DFT results

compound	symmetry	method	result	experiment
triclinic NaGdTiGeO6	P-1	r2SCAN+U	density 6.14 g/cm³; energy above competing phases 29 meV/atom	-
paraelectric antimony sulphoiodide	-	r2SCAN+rVV10	density 5.17 g/cm³; cohesive energy 2.82 eV/atom	density = 5.33 g/cm³ (308 K, X-ray)
CaMn2Cl6	Pnnm	r2SCAN+U	density 2.75 g/cm³; energy above competing phases 19 meV/atom	-
Cs2FeTiO4	I-4	r2SCAN+U	density 4.64 g/cm³	-